DFT results

KInTe₂ in I4̄m2, #119 by DFT (PBEsol) → ΔE_f -0.62 eV per atom
ZnPd₂In in Fm3̄m, #225 by rVV10 → ΔE_f -0.47 eV per atom